DFT (PBE) run on tetragonal Mn-Fe-Co-Ni compound MnFeCo₃Ni₃ (P4mm), at the lattice parameters of MnFePd₃Ni₃ finished: electronic DOS in a window of about ±0.2 eV centered on the Fermi energy = 1.085 states/eV per atom, spin polarisation near the Fermi level = -64.47 %, maximum site-projected spin moment = 3.439 μB
DFT-LDA run on monoclinic Pt₂S₂SeTe (Cm), uniaxial strain ∥ [100]: -2% finished: electronic DOS in a window of about ±0.2 eV centered on the Fermi energy = 0.234 states/eV per atom, E(ε) − E(0) = 2.279 meV atom⁻¹
DFT (PBE) run on hexagonal CsCuI₃ (cesium copper iodide) (P6₃/mmc) finished: electronic DOS in a window of about ±0.2 eV centered on the Fermi energy = 0.979 states/eV per atom
DFT (r2SCAN) run on orthorhombic TaNb₄N₅ (tantalum niobium nitride) (Amm2), (001) in-plane biaxial strain of -1.6% finished: electronic DOS in a window of about ±0.2 eV centered on the Fermi energy = 0.075 states/eV per atom, E(ε) − E(0) = 13.70 meV atom⁻¹, average in-plane normal stress (+ tensile, − compressive) = -12.69 GPa